scalar-relativistic r2SCAN predicts that a neutral C atom interacting with a neutral Zr atom in vacuum (lowest electronic state found, interaction energy divided by the bare nuclear Coulomb repulsion) (remark: not checked against measurements; r2SCAN's free Zr atom has a configuration that isn't the lowest in CCSD(T)) has a screening function (1.3 Å apart) of 0.000916, a screening function (1.4 Å apart) of -0.000453 and a screening function (1.5 Å apart) of -0.00136.
ωB97M-V//r2SCAN+rVV10 with a CCSD(T) cluster correction predicts that the etch step (*O)3SiF + HF(g) + H2O(g) → (*O)2SiF2 + *OH + H2O(g) (HF breaking the Si-O back bond, with H2O as the proton's relay) on α-quartz SiO2(10-10) with 7.6 vicinal silanols per nm² (periodic surface cell, 1.31 nm² in area) (remark: not checked against measurements; a better way to the gas may need less; the reference surface relaxed to a lower form) has a desorption energy of the gaseous product of 0.46 eV.
transition-state theory on HSE06-D3(BJ)//r2SCAN+rVV10 predicts that the reaction [C5H7O2]* + Hf(NEtMe)4 → NEtMe* + [C5H7O2]Hf(NEtMe)3* (Hf(NEtMe)4 = tetrakis(ethylmethylamido)hafnium) at a full inhibitor layer of acetylacetone (enol) (bound by Hacac + OH* → C5H7O2* + H2O; 3.3 per nm²), less one molecule per cell, on amorphous HfO2 with 6.7 OH per nm² (1.19 nm² cell, gas at 10 Pa) (remark: not checked against measurements; crowded by its periodic images; from a constrained structure, not a true saddle; one patch of a glass that a learned potential made; other bonds change too; the product can fall back, so it assumes a further step that takes 1 s; with estimated vibrations) has a log10 of the net rate per site in s⁻¹, ignoring competing reactions (150 °C) of -26.8, a log10 of the net rate per site in s⁻¹, ignoring competing reactions (250 °C) of -23.3 and a log10 of the net rate per site in s⁻¹, ignoring competing reactions (350 °C) of -21.1.
r2SCAN meta-GGA gives interstitial N at the coincidence interface of B20 CoSi(001) with Ta-terminated WC-type TaN(0001) (optimal segregation site, A = 1.54 nm² per solute, coincidence lattice of 8:21 surface meshes, azimuthal rotation 0°, TaN strained by -0.5% and -1.5%) (remark: an idealized interface, with no sites tried inside the TaN; the host has moments that may be an artifact; the interface was relaxed in a higher electronic state) a shortest N-Si distance from the solute of 1.77 Å, a shortest N-Co distance from the solute of 2.00 Å, a shortest N-Ta distance from the solute of 2.02 Å, a Bader charge of the N solute of -1.88 e and a Voronoi volume of the N solute of 9.4 Å³.
HSE06+D3(BJ) gives a Se vacancy with added 2 H near the interface of amorphous HfO2 on monolayer WSe2 (1.6 Å from interface 1, on the WSe2 monolayer side) (remark: one site in one model; not checked against measurements) a passivation reaction energy (negative if exothermic) exchanging atoms with H2 molecules (Fermi level at mid-gap of monolayer WSe2) of -0.81 eV.
r2SCAN+rVV10//rev-vdW-DF2 predicts that alpha-V2O5 [Pmmn] (remark: not checked against measurements; has imaginary modes) has a harmonic enthalpy of formation at 298 K (from solid V and O2 gas at 1 bar) of -2.477 eV/atom.
r2SCAN with a full core hole gives an O atom (neighbours Ga at 1.83 Å (which has 4 O), Zn at 1.93 Å (5 O), In at 2.05 Å (5 O)) in amorphous InGaZnO4 (cooled at 3 K/ps) (defect-free, quenched sample 3, 1 eV broadening, energy scale calibrated to ZnO's measured peak) (remark: such values missed their lab check; a learned potential made the glass) an onset of the O K-edge absorption (where the cross-section reaches 0.25 Mb) of 532.13 eV, a centroid of the O K-edge absorption (over 528 to 548 eV) of 538.38 eV, a peak energy of the O K-edge absorption (1st of 3 peaks) of 535.5 eV, a peak energy of the O K-edge absorption (2nd of 3 peaks) of 542.1 eV and a peak energy of the O K-edge absorption (3rd of 3 peaks) of 545.5 eV.
PBE0-D3(BJ)/SMD//B3LYP-D4 with 12 explicit outer waters predicts that the acid ionization [NbO(O2)(OH)(H2O)3](aq) ⇌ H⁺(aq) + [NbO(O2)(OH)2(H2O)2]⁻(aq) (ligand, in any protonation state: peroxide) (remark: the same calculation in ωB97M-V/SMD missed its lab check; the method's mean absolute error on like measurements is 2.2 log units) has a pKa at 25 °C of 5.3.
r2SCAN+rVV10 gives a loss peak (mostly the O-H stretch of hydrogen-bonded OH bonded to two Al and Hf; the lower in wavenumber of 2 such) in the infrared difference spectrum (after less before, reacting groups only, field normal to the surface, 20 cm-1 line width) of the step O-HfCl3* + H2O → O-HfCl2(OH)* + HCl (earlier: HfCl4 binds at O-H and loses Cl as HCl) on hydroxylated alpha-Al2O3 (0001) carrying 15.3 × 10¹⁴ bridging OH/cm² (computational cell 1.4 nm² in area) (remark: not checked against measurements; the product may have lower forms) an infrared intensity lost (per cell, as that of one line of the same height) of 2.6 km/mol.
rev-vdW-DF2 gives atomic F adsorbed on bare RuAl(110) (coverage 1.00 per nm²) a shortest bond from adsorbate F to surface Al of 1.77 Å.
r2SCAN on HSE06 geometries gives a silicon–carbon divacancy (VSi–VC) in beta-SiC (3C polytype, charge -1, spin 1/2, about Cs symmetry, nucleus: C with 4 Si at 1.88 to 1.91 Å, 2.94 Å from the atom with the most spin, mean of 2 alike) a net spin on the atom (in its Voronoi cell) of 0.035 electrons.
transition-state theory on optB88-vdW//r2SCAN+rVV10 predicts that the reaction MoO2Cl2 → MoO2Cl* + Cl* at a full inhibitor layer of aniline (bound by aniline → C6H6N* + ½ H2; 2.0 per nm²), less one molecule per cell, on bare W(110) surface (1.48 nm² surface unit cell, gas-phase pressure of 10 Pa) (remark: not checked against measurements; an unconfirmed saddle; the product can fall back, so it assumes a further step that takes 1 s; with estimated vibrations) has a log10 of the net rate per site in s⁻¹, ignoring competing reactions (250 °C) of 3.6, a log10 of the net rate per site in s⁻¹, ignoring competing reactions (400 °C) of 2.9 and a log10 of the net rate per site in s⁻¹, ignoring competing reactions (550 °C) of 2.4.